Calculations on ZnCu<sub>2</sub>SnTe<sub>3</sub>Se [Cm, no. 8] with PBEsol yield a volume of 26.6 Å^3/atom.